First-principles data

Q: What does PBE0-D3(BJ)/SMD//B3LYP-D4 give for the aqueous cleavage of the Si-H bond of Si(AsH2)(SiH3)(OH)-H (a cluster model of silicon with arsenic) by water (neat H₂O, 3 added explicit H₂O, associative route other than the lowest-lying one located) (remark: this method missed its lab check)?
A: The maximum Gibbs energy rise from the reactants or any minimum to a later transition state at 25 °C is 101.4 kJ/mol.